Calculated properties

At the r2SCAN meta-GGA level, Hf2Ni5N (Pm) (remark: the magnetic order is undecided) shows a largest atomic moment of 0.71 μB, a magnetisation of 0.13 T, a size of the spin polarisation at Fermi level of 28 % and a lead of parallel spins over the best other order of 0.0 meV per magnetic atom.
At the r2SCAN meta-GGA level, Sr3As2 (tristrontium diarsenide) (No. 167) (no spin) shows a volume of 37 Å³ per atom.
According to r2SCAN meta-GGA, MnNi6Be3Si2 (P4/mmm) has a density of 6.77 g/cm³, an energy above competing phases of 106 meV/atom, a cohesive energy of 4.72 eV/atom and a states at Fermi level of 0.39 per eV per atom.
At the r2SCAN meta-GGA level, Ba4Mn2TaSbO11F (No. 109) shows a density of 6.99 g/cm³, an energy above competing phases of 16 meV/atom and a cohesive energy of 5.68 eV/atom.
At the r2SCAN+rVV10 level, Cu3AlAs2 (No. 39) shows a density of 6.69 g/cm³, an energy above competing phases of 179 meV/atom, a cohesive energy of 3.73 eV/atom and a states at Fermi level of 0.14 per eV per atom.
According to r2SCAN meta-GGA, Ti6Cr6Ge5Sb (No. 189) has a volume of 16 Å³ per atom.
At the r2SCAN meta-GGA level, PdHf2O5 (No. 2) shows a formation energy of -2.9 eV per atom.
At the r2SCAN+rVV10 level, InSn3Sb (Imma) shows a bulk modulus of 43 GPa.
According to r2SCAN meta-GGA, Sc4PtGa3 (No. 38) has a volume of 19 Å³ per atom.
According to r2SCAN+U, Lu2NiO5 (No. 62) has a calculated band gap of 0.0 eV.
At the r2SCAN meta-GGA level, a Mn2CoAl(100) slab (No. 216) shows a surface energy of 2.2 J/m².
According to r2SCAN+U, Cu6HfO8 (No. 225) has a gain of the lowest order found, collinear or not, over the try's own of 0.0 meV per magnetic atom, a gain of a non-collinear order with the crystal held of 1.5 meV per magnetic atom, a gain of a non-collinear order over the lowest collinear one of 0.0 meV per magnetic atom, a gain of a non-coplanar order over the lowest flat or collinear one of 0.0 meV per magnetic atom, a lead of the lowest order, collinear or not, over parallel spins of 52 meV per magnetic atom and a magnetisation with spins free to turn of 0.00 T.